Simulation summary

Compound; Symmetry; Theory; Remark; Formation energy per atom [eV/atom]
monoclinic N6Ti5Zr; C2/m; PET-OMAD-S (machine-learned potential); -; -1.93
orthorhombic Al9NbTaTi; Fmm2; r2SCAN; doubtful: it includes the strain energy of another functional's geometry; -0.43